First-principles data

When SrRhPtSn2 intermetallic in #129 is calculated with r²SCAN (remark: metallic, and in good metals electrons carry most of the heat), the ratio of bulk to shear moduli (K/G) is 2.73, the longitudinal wave velocity is 4.02 km s⁻¹, the vt is 2.00 km s⁻¹, the average sound velocity is 2.24 km s⁻¹, the characteristic Debye temperature Θ is 236 K and the lower limit of lattice thermal conductivity is 0.56 W m-1 K-1.

When BaRh2F12 (barium rhodium fluoride) in #2 is calculated with r²SCAN+rVV10, the ratio of bulk to shear moduli (K/G) is 1.72, the longitudinal wave velocity is 3.29 km s⁻¹, the vt is 1.88 km s⁻¹, the average sound velocity is 2.09 km s⁻¹, the characteristic Debye temperature Θ is 262 K and the lower limit of lattice thermal conductivity is 0.70 W m-1 K-1.